Calculations on Cu(111) with adsorbed CH$_{3}$N with r2SCAN+rVV10//rev-vdW-DF2 (remark: the same calculation in rev-vdW-DF2 missed its lab check) yield an E$_{f}$ [CH$_{4}$(g)/NH$_{3}$(g)/H$_{2}$(g) reference] of 1.54 eV.
With RPBE//rev-vdW-DF2, we obtain for Ir(111) with adsorbed CH$_{2}$C(CH)OH (remark: the same calculation in rev-vdW-DF2 missed its lab check) an E$_{f}$ [CH$_{4}$(g)/H$_{2}$O(g)/H$_{2}$(g) reference] of 3.95 eV.
Calculations on the Al(CH$_{3}$CH(CH$_{2}$)CH$_{3}$)Br adsorbate on the Al$_{3}$Ti(110) slab with a terminating Al layer with rev-vdW-DF2 (remark: this method missed its lab check) yield a formation energy relative to Al(s), HBr(g), CH$_{4}$(g) and H$_{2}$(g) of 0.04 eV.
With r2SCAN+rVV10//rev-vdW-DF2, we obtain for Co(CO)$_{2}$(NO) on Co/Si-terminated CoSi(100) (remark: the same calculation in rev-vdW-DF2 missed its lab check; some starts fell apart, so it may be short-lived; the slab's lower magnetic state isn't used) an energy of formation from Co(s), CH$_{4}$(g), H$_{2}$O(g), NH$_{3}$(g) and H$_{2}$(g) of 4.89 eV.
With rev-vdW-DF2, we obtain for the SiClN(CH$_{3}$)$_{2}$/TiSi$_{2}$(021) adsorption system (C49 phase, Si outermost layer, axes ordered a < c < b) (remark: this method missed its lab check) a formation energy against CH$_{4}$(g), NH$_{3}$(g), SiH$_{4}$(g), HCl(g) and H$_{2}$(g) of -0.49 eV.
With r2SCAN meta-GGA, we obtain for a-Ga-Zn-O (Ga:Zn = 1:2) containing an Cl_i defect (site where the -1 charge state is a chloride anion, Cl coordinated to three Zn atoms at 2.34, 2.39 and 2.55 Å, E$_{F}$ at the conduction band edge, with respect to 1/2 Cl$_{2}$) (remark: a learned potential made the glass; not checked against measurements; one site in one model) an energy of formation for charge state -1 of -1.34 eV.
With optB88-vdW//rev-vdW-DF2, we obtain for Ru(0001) with adsorbed CH$_{3}$C(O)NCH (remark: the same calculation in rev-vdW-DF2 missed its lab check) an E$_{form}$ using CH$_{4}$, NH$_{3}$, H$_{2}$O and H$_{2}$ gases as references of 2.58 eV.
With rev-vdW-DF2, we obtain for SiN on Al/Co-terminated CoAl(110) (remark: this method missed its lab check) an E$_{f}$ [NH$_{3}$(g)/SiH$_{4}$(g)/H$_{2}$(g) reference] of -0.55 eV.
With rev-vdW-DF2, we obtain for SiCl$_{2}$SiCl$_{3}$ on Co/Si-terminated CoSi$_{2}$(110) (remark: this method missed its lab check) an E$_{f}$ [HCl(g)/SiH$_{4}$(g)/H$_{2}$(g) reference] of -5.44 eV.
With RPBE//rev-vdW-DF2, we obtain for Co(0001) with adsorbed CoH (remark: the same calculation in rev-vdW-DF2 missed its lab check; some starts fell apart, so it may be short-lived) a ΔE$_{f}$ vs. Co(s) and H$_{2}$(g) of 0.85 eV.
With r2SCAN+rVV10//rev-vdW-DF2, we obtain for CH$_{3}$CCHC/NiSi(010) (Ni/Si-terminated, axis convention b < a < c) (remark: the same calculation in rev-vdW-DF2 missed its lab check) a formation energy w.r.t. CH$_{4}$(g) + H$_{2}$(g) of 3.82 eV.
Calculations on HCO on Al/Sc-terminated Al$_{3}$Sc(111) with rev-vdW-DF2 (remark: this method missed its lab check) yield an E$_{f}$ [CH$_{4}$(g)/H$_{2}$O(g)/H$_{2}$(g) reference] of 0.96 eV.
Calculations on V_O defect in amorphous In-Ga-Zn oxide, In/Ga/Zn = 2/1/1 (averaged over sites, Fermi level at E$_{C}$, chemical potential from ½O$_{2}$) with r2SCAN meta-GGA (remark: a learned potential made the glass; not checked against measurements; some of its traps are shallow in r2SCAN, and may ionise in a larger cell) yield an energy of formation for charge state 0 of 3.63 eV.
With optB88-vdW//rev-vdW-DF2, we obtain for Ni(CH$_{3}$CH(CH$_{3}$)NC(CH$_{2}$)NCH(CH$_{3}$)CH$_{3}$) adsorbate on NiSi$_{2}$(111) with Si termination (remark: the same calculation in rev-vdW-DF2 missed its lab check) a formation energy relative to Ni(s), CH$_{4}$(g), NH$_{3}$(g) and H$_{2}$(g) of 5.49 eV.
With r2SCAN+rVV10//rev-vdW-DF2, we obtain for C2 adsorbed on Si-terminated ZrSi2(021) (axes c < a < b) (remark: the same calculation in rev-vdW-DF2 missed its lab check) a formation energy w.r.t. CH$_{4}$(g) + H$_{2}$(g) of 3.50 eV.
With r2SCAN+rVV10//rev-vdW-DF2, we obtain for the Rh(CH$_{3}$NC(CH$_{3}$)NCH$_{2}$) fragment adsorbed on the (110) surface of RhAl terminated by both aluminum and rhodium (remark: the same calculation in rev-vdW-DF2 missed its lab check) a formation energy relative to Rh(s), CH$_{4}$(g), NH$_{3}$(g) and H$_{2}$(g) of 5.09 eV.
Calculations on the Rh adatom on fcc Rh(100) (ideal cut) with r2SCAN meta-GGA (remark: not checked against measurements; may include the magnetism of the slab's underside; uses lower magnetic states in which it wasn't relaxed) yield an energy of formation, E$_{f}$, measured from the bulk of 0.73 eV.
Calculations on substitutional F at the O site in a-InGaZnO with In:Ga:Zn = 10:1:1 (mean over sites, E$_{F}$ = E$_{CBM}$, vs. ½F$_{2}$ and ½O$_{2}$) with HSE06 (relaxed in HSE06) (remark: a learned potential made the glass; not checked against measurements; some sites trap no further electrons) yield an energy of formation for charge state +1 of -1.36 eV.
With r2SCAN meta-GGA, we obtain for Cl on O's site in amorphous InGaZnO4 of low density (4.75 g/cm³) (mean over sites, Fermi level at the conduction band minimum, against ½Cl2 and ½O2) (remark: a learned potential made the glass; not checked against measurements; some of its traps are shallow in r2SCAN, and may ionise in a larger cell) an energy of formation for charge state -1 of 1.85 eV.
Calculations on Al$_{2}$O$_{3}$/Al$_{0.25}$Ga$_{0.75}$N(0001) interface with a nearby oxygen vacancy (3.2 Å inside the a-Al$_{2}$O$_{3}$ layer, measured from interface 2 with the N-face (000$\bar{1}$) of Al$_{0.25}$Ga$_{0.75}$N, site bonded to 3 Al atoms, with the Fermi level at the Al$_{0.25}$Ga$_{0.75}$N VBM and the O$_{2}$ molecule as the chemical-potential reference) with HISS (remark: one site in one model; includes a wider rearrangement of the stack; not converged with the cell's size; a lower structure may be missing; not checked against measurements) yield a formation energy for a defect charge of +2 of -0.53 eV.
Calculations on CH$_{3}$C(CH$_{2}$)NCCHN on Ni-terminated delta-Ni$_{2}$Si(100) (axes b < a < c) with rev-vdW-DF2 (remark: this method missed its lab check) yield an E$_{f}$ [CH$_{4}$(g)/NH$_{3}$(g)/H$_{2}$(g) reference] of 5.98 eV.
With rev-vdW-DF2, we obtain for Pt(cyclo[C(CH2)CHCHCHCH])(CH3)3 adsorbed on Si-terminated PtSi(011) (axes b < a < c) (remark: this method missed its lab check; a pose with a barely broken bond is lower; some starts fell apart, so it may be short-lived) an energy of formation from Pt(s), CH$_{4}$(g) and H$_{2}$(g) of 8.54 eV.
Calculations on (N$_{2}$)_i in amorphous In–Ga–Zn–O (In:Ga:Zn = 4:2:3) (relative to N$_{2}$ gas with E$_{F}$ at the conduction band minimum, for a void-adjacent site whose q = 0 configuration is molecular N$_{2}$ with neither N metal-bound) with DD-PBE0 (remark: a learned potential made the glass; not checked against measurements; without dispersion; one site in one model) yield an energy of formation for charge state 0 of 1.26 eV.
With optB88-vdW//rev-vdW-DF2, we obtain for Pt(111) with adsorbed PO (remark: the same calculation in rev-vdW-DF2 missed its lab check) an E$_{f}$ [H$_{2}$O(g)/PH$_{3}$(g)/H$_{2}$(g) reference] of -2.28 eV.
Calculations on Mo(110) with adsorbed CH$_{3}$C(O)O with optB88-vdW//rev-vdW-DF2 (remark: the same calculation in rev-vdW-DF2 missed its lab check) yield an E$_{f}$ [CH$_{4}$(g)/H$_{2}$O(g)/H$_{2}$(g) reference] of 0.03 eV.
Calculations on a-In-Ga-O (In:Ga = 2:1) containing an O_i defect (at a site where it rests at charge 0 as a peroxide ion, with O bonded to In at 2.14 Å, In at 2.15 Å, and O bonded to In at 2.27 Å, In at 2.28 Å, In at 2.63 Å, Fermi level at the conduction band minimum, against ½O2) with HISS (remark: a learned potential made the glass; not checked against measurements, and a related check on crystals missed; one site in one model) yield an energy of formation for charge state -2 of -1.46 eV.
Calculations on a neutral Hf monovacancy in hafnium diboride (No. 191) with PBEsol on r2SCAN geometries (remark: not checked against measurements; may not be converged with the cell's size) yield a formation energy relative to bulk Hf of 5.10 eV.
With r2SCAN meta-GGA, we obtain for substitutional Cl at the O site in a-InGaZnO with In:Ga:Zn = 3:1:1 (site: O, original coordination: 2 Ga (1.85, 1.95 Å) + 1 In (2.16 Å), Fermi level: CBM, reference states: ½Cl$_{2}$ and ½O$_{2}$) (remark: a learned potential made the glass; not checked against measurements; one site in one model) an energy of formation for charge state +1 of 0.48 eV.
With HSE06 (relaxed in HSE06), we obtain for (O$_{2}$)_i in a-InZnO (In:Zn = 1:1) (at a site beside a void where it rests at charge 0 as a triplet O2 molecule, with O bonded to In at 2.39 Å, and O bonded to In at 2.64 Å, Fermi level at the conduction band minimum, against O2 gas) (remark: a learned potential made the glass; not checked against measurements, and a related check on crystals missed; without dispersion; one site in one model) an energy of formation for charge state 0 of 1.64 eV, an energy of formation for charge state -1 of 1.00 eV and an energy of formation for charge state -2 of 0.59 eV.
With HSE06 hybrid DFT, we obtain for oxygen interstitial defect in amorphous In-Ga-Zn oxide of metal composition In:Ga:Zn = 1:2:1 (averaged over sites, Fermi level at E$_{C}$, chemical potential from ½O$_{2}$) (remark: a learned potential made the glass; not checked against measurements, and a related check on crystals missed) an energy of formation for charge state 0 of 0.95 eV and an energy of formation for charge state -2 of -1.33 eV.
Calculations on the F-for-O substitution in amorphous In-Zn oxide with 5 In to every 1 Zn (O position with first-shell In at 2.09, 2.10, 2.16 Å in the undefected host, E$_{F}$ at the CB minimum, (1/2)F$_{2}$ and (1/2)O$_{2}$ as energy references) with DD-PBE0 (remark: a learned potential made the glass; not checked against measurements; one site in one model; may include the glass's own relaxation; the ion has left its site, so it's more like an interstitial near a neutral vacancy) yield an energy of formation for charge state -1 of 0.60 eV.
With r2SCAN meta-GGA, we obtain for an O vacancy near the interface of amorphous Al2O3 on amorphous SiO2 (2.1 Å into the amorphous Al2O3 from interface 2, at a site bonded to 3 Al, Fermi level at the VBM of amorphous Al2O3, against O2 molecules) (remark: one site in one model; not checked against measurements) a formation energy for a defect charge of 0 of 5.86 eV, a formation energy for a defect charge of -1 of 10.10 eV and a formation energy for a defect charge of -2 of 14.45 eV.